Computed values

PBEsol on HSE06 geometries predicts that Pt on Si's site in β-Si3N4 (P63/m) (charge +1, spin 1/2, about Cs symmetry, nucleus: Si with 4 N at 1.71 to 1.74 Å, 3.15 Å from the atom with the most spin) has a spin density integrated over the atom's Voronoi cell of 0.005 electrons. PBE0-D3(BJ) on r²SCAN+rVV10 geometries predicts that the reaction Si-H + H2 → Si-H + H2 of one molecule with one Si-H bond in amorphous hydrogenated silicon carbonitride (a-SiCN:H) containing 39 at.% hydrogen (Si₃₆N₂₂C₂₈H₅₄ model) (at one 1.46 Å bond picked for a low product, with the attacked Si bonded to 1 H and 3 N, and the leaving H to 1 Si) (remark: not checked against measurements; the glass is a bond-switching model) has an energy of the unreacted molecule adjacent to the bond vs. the isolated molecule and guest-free glass of -0.07 eV. optB88-vdW//rev-vdW-DF2 predicts that the reaction SiH2* → SiH* + H* on Co/Si-terminated CoSi(100) (remark: not checked against measurements) has a ΔE_rxn (species adsorbed separately) of 0.25 eV. PBEsol on HSE06 geometries gives the model's only O atom bonded to three Ga and one Zn in the amorphous In3GaZn2O8 in a stack of non-crystalline HfO₂ layer over a non-crystalline In₃GaZn₂O₈ underlayer (remark: atoms' shifts narrowly missed their lab check; one small model of the interface) an O 1s binding energy shift without final-state screening, with zero at the mean line inside the amorphous In₃GaZn₂O₈ film of 0.43 eV. optB88-vdW on rev-vdW-DF2 geometries gives an ordered monolayer of the alkyne C8H6 (R-C≡CH → RCC* + ½ H2, R = phenyl) on bare (0001)-oriented ruthenium surface (4.54 molecules per nm², 2 per cell) (remark: not checked against measurements) a per-molecule reaction energy ΔEr (from the uncoated surface and gaseous reactant, ΔEr < 0 favorable) of -2.67 eV. HSE06 gives B on Ge's site next to a vacancy of Si in zinc-blende SiGe (F-43m) (an ordered alloy, charge -1, spin 1, about C3v symmetry, nucleus: Si with 4 Ge at 2.40 to 2.41 Å, 6.2 Å from the atom with the most spin, mean of 6 alike) (remark: the ground state is unsure; the isotropic part lacks core polarization) a ²⁹Si isotropic hyperfine coupling constant of -5.22 MHz and an A_dip(²⁹Si) (A∥ = A_iso + 2A_dip) of -1.14 MHz. transition-state theory on rev-vdW-DF2//r²SCAN+rVV10 predicts that the reaction O-H* + MoF6 → O-MoF5* + HF (with that O pulled off the surface) on amorphous HfO₂ surface bearing 6.7 OH groups per nm² (1.19 nm² cell, gas at 10 Pa) (remark: not checked against measurements; one patch of a glass that a learned potential made; other bonds change too; with estimated vibrations) has an Arrhenius desorption energy E_des of the gaseous product, T = 250 °C of 0.62 eV and a base-10 logarithm of the product desorption rate constant in s⁻¹ at 250 °C of 11.1. LC-ωPBE-D3(BJ)/SMD//B3LYP-D4 with no outer waters gives the reaction of [Cu(H₂O)₆]²⁺ with C₆H₄N₃⁻ in water to give [Cu(C₆H₄N₃)(H₂O)₄]⁺ and 2 H₂O (ligand, in any protonation state: benzotriazole) (remark: the same calculation in ωB97M-V/SMD missed its lab check; the method's mean absolute error on like measurements is 8.8 log units) a log stability constant (log₁₀ K) at 25 °C of 14.4. LAK on r²SCAN geometries gives a Zn atom (bonded to 4 O at 1.89 to 2.02 Å) in amorphous InGaZnO4 of low density (5.53 g/cm³) (defect-free, quenched sample 7) (remark: such values missed their lab check; a learned potential made the glass) a ⁶⁷Zn quadrupolar coupling constant C_Q of 31.0 MHz. r2SCAN gives Zn on Ti's site in TiN (Fm-3m) a q_Bader(Zn) of 1.22 e, a Zn magnetic moment of 0.0 μ_B, a relaxation volume ΔV_rel of 0.8 Å3 and a minimum Zn-N distance of 2.15 Å. B3LYP-D4/C-PCM with no outer waters gives [TeOF₂(OH)₃]⁻ dissolved in water (octahedral, singlet) a Te–F bond length of 1.995 Å, a Te–O_oxo distance of 1.837 Å, a shortest Te–OH bond length of 1.968 Å and a longest Te–OH bond length of 1.983 Å. r²SCAN with semicore states predicts that a Zn atom (bonded to 5 O at 1.93 to 2.18 Å) in amorphous In-Ga-Zn oxide (In:Ga:Zn = 3:2:1) (defect-free, quenched sample 2) (remark: such values missed their lab check; a learned potential made the glass) has a ⁶⁷Zn quadrupolar coupling constant C_Q of 26.8 MHz. r²SCAN+rVV10 gives the reaction C2H2(g) → C2H2* (addition to dangling bonds; one C atom bonds to the bare site) at a bare C atom on otherwise H-covered 4H-SiC(000-1) (a neighbouring C bears H, 0.98 nm² cell) (remark: this method missed its lab check on barriers) an activation energy from the adsorbed state of 0.19 eV, a transition state energy with respect to the isolated reactants of -0.04 eV and a ΔE‡_rev of 1.34 eV. HSE06 predicts that a nearest-neighbor Ge_Si–Zn_Si pair in silicon-I (charge 0, spin 1, about Cs symmetry, nucleus: Si with 4 Si at 2.36 to 2.37 Å, 7.73 Å from the atom with the most spin, mean of 2 alike) (remark: the ground state is unsure) has a spin density integrated over the atom's Voronoi cell of 0.033 electrons, an integrated s spin density inside the atomic PAW sphere of 0.002 electrons, a p-orbital spin population in the atom's PAW sphere of 0.014 electrons and a d-orbital spin population in the atom's PAW sphere of 0.001 electrons. rev-vdW-DF2//r²SCAN+rVV10 predicts that copper (111) surface, bare before adsorption, with 6.1 × 10¹⁴ Cl atoms/cm² adsorbed (0.66 nm² cell) (remark: r2SCAN+rVV10 missed its lab check on level shifts) has a φ of 5.44 eV and a Δφ vs. the unmodified surface of 0.38 eV. transition-state theory on r²SCAN+rVV10 predicts that tricarbonyl(trimethylenemethane)ruthenium adsorbed on a full inhibitor layer of butyltrihydroxysilane (bound by Si(nBu)(OH)3 + H* → SiC4H11O2* + H2O; 2.8 per nm²), less one molecule per cell, on amorphous SiO2 with 4.1 OH per nm² (1.45 nm² cell, gas at 10 Pa) (remark: not checked against measurements; one patch of a glass that a learned potential made; the slab has a lower form; with estimated vibrations) has a log₁₀ of the equilibrium fractional surface coverage of the undissociated molecule at 250 °C, reactions excluded of -8.1. r2SCAN gives silicon replacing aluminum at a Σ9 (221)/[1-10] symmetrical tilt grain boundary in NiAl with the CsCl structure (1.35 solute atoms per nm²) (remark: not checked against measurements; a lower structure may exist) a segregation energy relative to the equivalent site in bulk NiAl (negative if bound), most stable site of -0.42 eV. HSE06 predicts that an adatom of Fe on free-standing monolayer 2H-WSe2 (remark: not checked against measurements) has a binding energy of the free neutral atom to the sheet (positive if bound) of 0.34 eV. r2SCAN predicts that wurtzite GaN with 25% Mg and 12.5% Nb on the cation sublattice (stress-free, one quasi-random Ga30Mg12Nb6N48 cell) (remark: not checked against measurements) has a κ⊥ (static, perpendicular to c, fixed strain) of 10.90 and an εzz (static, z ∥ c) at constant strain of 12.89. ωB97M-V//PBE0-D3(BJ) predicts that the gas-phase reaction InH(NMe2)2 → InH(NMe2) + NMe2 (remark: not checked against measurements) has a bond dissociation enthalpy, ΔH_298 of 245.9 kJ mol⁻¹, a ΔGr at 298 K and 1 bar of 191 kJ mol⁻¹, a ΔGr at 500 K and 1 bar of 151 kJ mol⁻¹ and a ΔGr at 700 K and 1 bar of 113 kJ mol⁻¹. harmonic transition-state theory on rev-vdW-DF2 predicts that CN* dissociation to C* and N* on the Rh(111) surface in the presence of preadsorbed nitrogen (6.0 atoms/nm²) (1.01 nm² cell) (remark: this method missed its lab check on clean surfaces' barriers; the layer rearranges into a lower form than its reference; the layer has a lower arrangement that the search missed) has a lg(k_rev/s⁻¹) at 300 °C, site-normalised, unit coverages of -0.8. r²SCAN+rVV10 gives Ta(NtBu)(NEt2)3 adsorbed on bare α-Al2O3(0001) (coverage 0.73 per nm², intact) (remark: partly dissociated, with a bond stretched by over 18%) a shortest Ta-O bond length between adsorbate and surface of 2.18 Å, a shortest N-Al bond length between adsorbate and surface of 1.88 Å, a largest change in d(Ta–N) from the free to the adsorbed molecule of 0.371 Å, a largest change in d(C–N) from the free to the adsorbed molecule of 0.037 Å and a largest change in d(C–H) from the free to the adsorbed molecule of 0.017 Å. r2SCAN gives a chlorine dopant on an aluminum site in intermetallic Os2Al3 (I4/mmm) (Al site with multiplicity 2 and Wyckoff letter a) a defect relaxation volume (245-site supercell) of 5.4 Å3, a nearest defect atom–Os distance of 2.34 Å, a distance of the Cl defect atom from the centre of its site of 0.62 Å and a Bader charge on the Cl point-defect atom of -0.55 e. r2SCAN gives ZrO₂ (polar orthorhombic, Pca2_1) with Sc on 6.25% of cation sites and O-site vacancies of which 1.56% of O sites are compensating and 1.56% uncompensated (stress-free, one quasi-random Zr30Sc2O62 cell, single domain, axis 1 the long one and 3 along the polarization as counted from fluorite) (remark: not checked against measurements) a piezoelectric coefficient e33 of -1.40 C/m2, a piezoelectric coefficient e31 of -1.46 C/m2, a piezoelectric coefficient e32 of -1.59 C/m2, a piezoelectric coefficient e15 of -0.21 C/m2 and a piezoelectric coefficient e24 of 0.75 C/m2.